[PBEsol+DMFT] Ti₂Ir₂Co₂CdGa in P4̄m2: long-time d-shell moment in the paramagnet (maximum over sites) = 0.354 Bohr magnetons, largest instantaneous d-shell magnetic moment = 1.581 Bohr magnetons, quasiparticle mass enhancement = 1.578
[DFT (LDA)] NbMo3SSe7 in P3m1: density of states within about 0.4 eV of the Fermi energy = 0.252 states/eV per atom
[HSE12s] Ge₂Bi₂Se₅, nanosheet: computed electronic band gap = 1.04 eV
[PET-OMat-S (machine-learned potential)] Nb₂RhCu₃Al₂ in P3m1: shear modulus (VRH average) = 67.78 GPa, Young's modulus (Voigt–Reuss–Hill average) = 177.2 GPa, elastic constant C11 = 239.4 GPa, elastic constant C12 = 115.4 GPa, elastic constant C13 = 95.30 GPa, elastic constant C33 = 290.1 GPa
[DFT (r2SCAN)] Mg₆SnAl in P4/mmm, biaxial ε_∥ = +1%, (100) plane: average volume per atom = 21.6 Å^3/atom
[DFT (LDA)] LiNbOsSn in F4̄3m (remark: doubtful: the gap is so narrow that the bands may be inverted): CBM effective mass = 0.36 m_0
[MACE-MPA-0 (machine-learned potential)] BaSc₂S₄O₁₂ in P1̄: shear modulus (VRH average) = 19.74 GPa, Young's modulus (Voigt–Reuss–Hill average) = 51.04 GPa, VRH Poisson's ratio = 0.292, polycrystalline longitudinal sound velocity = 4.756 km/s, v_t (polycrystal) = 2.576 km/s, θ_D^el = 339.1 K
[GFN1-xTB (tight binding)] ZrMo₂SnSe₈ in P2/m (remark: doubtful: it relaxed to a cell whose proportions differ from the given one's by over 8%): compression modulus = 44 GPa
[PBEsol+DMFT] Fe₄PtPdNi₂ in Cmmm, at a pressure of 10 GPa: long-time d-shell moment in the paramagnet (maximum over sites) = 2.216 Bohr magnetons, largest instantaneous d-shell magnetic moment = 2.581 Bohr magnetons
[PBEsol+U] NaScO₂ in R3̄m (remark: doubtful: the cell is unstable against strain in DFT): elastic constant C11 = 201.1 GPa, elastic constant C12 = 55.07 GPa, elastic constant C13 = 32.39 GPa, elastic constant C33 = 288.2 GPa, elastic constant C44 = -28.93 GPa
[DFT (r2SCAN)] ZrTe (zirconium monotelluride) in P6̄m2, -1.2% [112̄0] uniaxial strain: density of states within about 0.2 eV of the Fermi energy = 0.140 states/eV per atom, E_strain = 1.085 meV atom⁻¹, uniaxial normal stress (compression negative) = -1.215 GPa
[DFT (r2SCAN)] ScZn₂Ga in Cmcm: E_f = -0.44 eV atom⁻¹
[DFT (r2SCAN)] Mg₃LaY₂Ag₃ in Amm2: E_f = -0.29 eV atom⁻¹
[rev-vdW-DF2] tetragonal bismuth(III) oxybromide in P4/nmm, biaxial ε_∥ = -1.5%, (001) plane: computed smallest direct gap = 2.491 eV [observed: unstrained BiOBr (P4/nmm): smallest direct gap = 3.0 eV (293 K, optical absorption)]
[HSE06+D3] RhTeCl in C2/m, [001], [010] shear strain component = +3.6%: avg. NN distance r_NN = 2.515 Å, shortest bond length from Cl to its first coordination sphere = 2.501 Å, largest Cl–ligand distance in the first coordination shell = 2.542 Å
[Stillinger-Weber (force field)] Hg₄Cd₂SeTe₅ in Cm: min. optical phonon freq. at Γ (imag. as negative) = 38.93 cm^-1
[hybrid DFT (HSE06)] MnS₂ (manganese disulphide) in P6₃mc, 90° magnetic spiral: largest on-site spin moment = 3.386 Bohr magnetons [observed: MnS2 (Pa-3): ordered moment = 5 μB (for Mn, 4.2 K)]
[HSE06+D3] CdBi2S4 in R-3m: lattice parameter a = 3.977 Å, lattice parameter c = 37.55 Å, ρ_calc = 6.380 g cm⁻³, avg. NN distance r_NN = 2.712 Å, shortest bond length from S to its first coordination sphere = 2.698 Å, largest S–ligand distance in the first coordination shell = 2.968 Å
[DFT-PBEsol] Cu₂HgTiSeTe₃ in Cm: E_f = -0.26 eV atom⁻¹
[LAK] 4H-Ge in P63/mmc, +3% uniaxial strain along [0001], other dimensions held: computed electronic band gap = 0.00 eV
[OFR2] V₂NiAl₂B₂ in Cmmm (remark: doubtful: it includes the strain energy of another functional's geometry): E_f = -0.63 eV atom⁻¹
[SCAN0] ordered Hg₀.₅Zn₀.₅Se in Cm, Pm chemical order, 50% hetero-pairs: computed electronic band gap = 1.51 eV
[DFT-PBEsol] Ca₂NbBiO₆ in R3: E_f = -2.62 eV atom⁻¹
[DFT-PBEsol] Al₂BAs₃ in Imm2, [001], [100] shear strain component = +0.75% (remark: without LO-TO splitting): maximum zone-center phonon frequency (no LO-TO splitting) = 598 cm^-1
[PET-MAD-S 1.6 (machine-learned potential)] ordered In₀.₅Ga₀.₅Bi in C2/m (remark: without LO-TO splitting): maximum zone-center phonon frequency (no LO-TO splitting) = 163 cm^-1
[r2SCAN+rVV10] Ti₂MoS₂Se₄ in P3m1: E_f = -1.07 eV atom⁻¹
[vdW-DF3-opt1] TaMoSi₂C₄ in P3m1, at a pressure of 2 GPa: density of states within about 0.2 eV of the Fermi energy = 0.397 states/eV per atom
[evGW0@r2SCAN] ZnMn₂SnO₆ in R3, opposite spins on successive (0001) layers: computed electronic band gap = 2.47 eV
[TM] C14H14N4O6 in P-1, at 3 GPa (remark: doubtful): CBM effective mass = 2.94 m_0
[PET-MAD-S 1.6 (machine-learned potential)] La₁₂Pb₃Al in P4/mmm: E_f = -0.41 eV atom⁻¹
[r2SCAN+SOC] Y₂FeC in Immm, opposite spins on successive (001) layers: density of states within about 0.4 eV of the Fermi energy = 0.642 states/eV per atom, largest on-site spin moment = 1.333 Bohr magnetons, largest absolute orbital contribution to an atom's magnetic moment = 0.024 Bohr magnetons
[DFT (r2SCAN)] AuCu₂Ag in P4/mmm: elastic constant C13 = 133.7 GPa, elastic constant C33 = 152.9 GPa, elastic constant C44 = 68.61 GPa, VRH Poisson's ratio = 0.378, polycrystalline longitudinal sound velocity = 3.955 km/s, v_t (polycrystal) = 1.754 km/s